First-principles data

DFT (r2SCAN) predicts that the (101) Ta4Nb5In surface (P4/mmm) (TaNb-terminated, with TaNb and NbIn beneath) has a work function of 3.76 eV. DFT (r2SCAN) predicts that the Mg_Sb + Sb_Mg antisite pair in Mg4Pt15Sb (P4/mmm) (charge: 0) has a total energy change on exchanging the positions of two nearby atoms of -0.32 eV. DFT (r2SCAN) gives the (311) surface of BaLu2O4 (Fd-3m) (ending in half a plane of Lu over 2 O, from the bulk band edges) an electron affinity (EA) of 0.86 eV. DD-RSH-CAM gives a Sn substitutional on Bi in Bi2CuSbO6 (P21/c) a (+1/-1) level relative to the valence band maximum of 2.16 eV and a (+1/-1) level's depth below the conduction band minimum of 1.65 eV.